Ag2Cu2PF (P4mm), at 10 GPa | LDA | volumetric strain: -12.12 %
tetragonal gallium antimonide (GaSb) (I-4m2, tetragonal), under 0.5 GPa pressure | r2SCAN | volumetric strain: -0.805 %
BaSnCO (P3m1), at 1 GPa | PBEsol | volumetric strain: -1.359 %
rhombohedral YZrS2 (R-3m, rhombohedral), under 12 GPa pressure | PBE | volumetric strain: -8.481 %